Computed values

a free-standing (011) film of 8 cation layers cut from antipolar orthorhombic (Pbca) Hf0.5Zr0.5O2 (indexed on a 10.0 × 5.2 × 5.1 Å cell, Hf and Zr in alternate planes, with 6 H2O taken up on each face per 73 Å² cell) was studied in r2SCAN+rVV10 (remark: not checked against measurements; some molecules are loosely bound and turn easily; sensitive to the arrangement of H; the k-mesh can miss a band edge), where its E_vac − E_CBM(bulk) at the surface with the higher vacuum level equals 1.67 eV and its bulk-referenced electron affinity (lower-vacuum-level side) equals 1.55 eV. an unsupported 8-cation-layer HfO₂ (110) slab cleaved from the tetragonal P42/nmc phase (clean slab, indexed to a 3.6 × 3.6 × 5.2 Å bulk cell) was studied in r2SCAN+rVV10 (remark: not checked against measurements; it may have no barrier to the lower form; only metastable; the k-mesh can miss a band edge), where its E_vac − E_CBM(bulk) at the surface with the higher vacuum level equals 3.03 eV and its bulk-referenced electron affinity (lower-vacuum-level side) equals 2.96 eV.